Computed values

Calculations on CaB3C3 (R3m) with PBEsol yield a lowest q = 0 optical phonon frequency ν_opt (minus sign if imaginary) of 85.69 cm^-1.
Calculations on L10 NiFe (P4/mmm, no. 123) with LDA yield a lowest q = 0 optical phonon frequency ν_opt (minus sign if imaginary) of 215.6 cm^-1.
With rigid-ion Morse (force field), we obtain for Si2GeO6 (C2) (-1.6% biaxial strain in the (010) plane) a lowest q = 0 optical phonon frequency ν_opt (minus sign if imaginary) of 148.7 cm^-1.
With PBEsol, we obtain for hcp Au (P63/mmc) a lowest q = 0 optical phonon frequency ν_opt (minus sign if imaginary) of 43.50 cm^-1.